First-principles data

1. CaPtN (P4/mmm), wavelength: 633, thickness: 10: PBEsol variation of reflectance R with polarisation at 633 nm 57 points
2. tetragonal HfTa10O25 (P-4m2, #115), wavelength: 633, thickness: 10: r2SCAN variation of reflectance R with polarisation at 633 nm 25 points, average 400–700 nm optical absorption per particle volume for a small spherical nanoparticle in water 5.6 μm² per μm³, average 700–1350 nm optical absorption per particle volume for a small spherical nanoparticle in water 26.5 μm² per μm³, imaginary part of the interband dielectric function averaged over 800–2500 nm 6.6